wurtzite gallium nitride (P63mc), defect pair of Mn incorporated on the Ga sublattice and Be at an interstitial site, charge +2, spin 2, about Cs symmetry, nucleus: Ga with 4 N at 1.92 to 1.95 Å, 3.24 Å from the atom with the most spin, mean of 2 alike by HSE (remark: the isotropic part lacks core polarization) -> principal ⁶⁹Ga hyperfine value (smallest in size) 14.0 MHz, principal ⁶⁹Ga hyperfine value (middle in size) 14.8 MHz, principal ⁶⁹Ga hyperfine value (largest in size) 17.7 MHz